With HSE, we obtain for SrCaC2O6 in R-3 (remark: doubtful: the cell and its end members may not have kept one structure) a ΔE_mix vs. R-3c CaCO₃ and R-3c SrCO₃ of -2.862 meV per atom.